Computed values

With r2SCAN+U, we obtain for Sr7CaMn4Fe4O24 (R3m) a computed energy band gap of 0.00 eV.
Calculations on LuScO₃ (lutetium scandium oxide) (No. 185) with r²SCAN yield a computed energy band gap of 3.37 eV.
With HSE06, we obtain for Tl2Rh2USe6 (C2/m) a computed energy band gap of 1.02 eV.
Calculations on OsLa₂LiO₆ (No. 14) with HSE06 yield a computed energy band gap of 2.40 eV.
Calculations on TiMnFeSb (F-43m) with r²SCAN yield a computed energy band gap of 0.00 eV.
With r2SCAN+U, we obtain for Fe₄MnBi₅O₁₅ (No. 1) a computed energy band gap of 1.45 eV.
With HSE06, we obtain for TaSrCsO₄ (No. 11) a computed energy band gap of 5.59 eV.
With HSE06, we obtain for NaHoWO₈Se (No. 82) (remark: 4f levels left out) a computed energy band gap of 6.01 eV.
With HSE06, we obtain for Cr₂N (chromium heminitride) (No. 141) a computed energy band gap of 0.00 eV. In experiments on Cr2N (P-31m), the band gap is 0 eV (metallic, no gap).
Calculations on PdCa₂LiN (No. 123) with HSE06 yield a computed energy band gap of 0.00 eV.
Calculations on fransoletite (Ca₃Be₂(HPO₄)₂(PO₄)₂·4H₂O) with r²SCAN yield a computed energy band gap of 6.06 eV.
With HSE06, we obtain for MnAs₂Te₄ (No. 12) a computed energy band gap of 0.87 eV.
With HSE06, we obtain for BaV₂O₆ (barium metavanadate) (No. 14) a computed energy band gap of 3.62 eV.
Calculations on TiBaAs₂ (No. 63) with HSE06 yield a computed energy band gap of 0.00 eV.
Calculations on Bi2ZnO4 (C2/m) with HSE06 yield a computed energy band gap of 2.91 eV.
Calculations on chalcopyrite SnBeAs₂ (No. 122) with HSE06 yield a computed energy band gap of 1.33 eV.
Calculations on C₇H₈O₃S (No. 19) with r2SCAN+rVV10 yield a computed energy band gap of 3.71 eV.
With HSE06, we obtain for GaCd₂AgSe₂S₂ (No. 8) a computed energy band gap of 0.98 eV.
Calculations on Sc5RhAu4 (P4/mmm) with r²SCAN yield a computed energy band gap of 0.00 eV.
Calculations on Ca(SCN)₂ (calcium thiocyanate) (No. 15) with GW (G0W0@r2SCAN) yield a computed energy band gap of 6.06 eV.
With r²SCAN, we obtain for AlPtLaGe₂ (No. 107) a computed energy band gap of 0.00 eV.
Calculations on NbRb₆P₄ (No. 186) with r2SCAN+rVV10 yield a computed energy band gap of 0.00 eV.
With HSE06, we obtain for AcNdK₂O₄ (No. 10) (remark: 4f levels left out) a computed energy band gap of 4.66 eV.
With HSE06, we obtain for TcNp₃Na₄N₈ (No. 166) a computed energy band gap of 0.64 eV.